Calculated properties

[r²SCAN+D3(BJ)-ATM] ilmenite-type VCuO₃ [R3̄, No. 148], substitutional Ru impurity at the Cu site, sublattice concentration 1/8: net magnetic moment of the simulation cell (spin only) = 1 μ_B, maximum local spin moment = 0.528 μ_B
[r2SCAN meta-GGA] WTi₃Ge₄Si₄ [P2, No. 3], substitutional Ta impurity at the Ti site (next to 6 Ge, 4 Si, 2 Ti and 2 W), sublattice concentration 1/6: ΔE_sub = 0.73 eV